crystal & space group & theory & result \\
\hline
Ba$_5$Ta$_2$O$_9$(O$_2$) & C2/c & r2SCAN & m$_e$* at 20° from [101] 1.2 m₀; m$_e$* at 34° from [10$\bar{1}$] 1.7 m₀; electron effective mass along the b axis 2.5 m₀ \\
K$_4$Ag$_3$O$_6$ & C2/m & r2SCAN & electron effective mass along the b axis 4.8 m₀; electron m* (∥ c) 9.6 m₀ \\
CsCuScCl₅ & No. 15 & r2SCAN+rVV10 & effective electron mass at 4° to the c direction 0.88 m₀; electron effective mass along the b axis 4.5 m₀; electron eff. mass (4° off the (100) normal) 5.4 m₀ \\
TaAsO4 & C2/m & r2SCAN+rVV10 & electron effective mass along the b axis 2.0 m₀; m$_e$* at 6° from [101] 2.1 m₀; m$_e$* at 15° from [10$\bar{1}$] 4.3 m₀ \\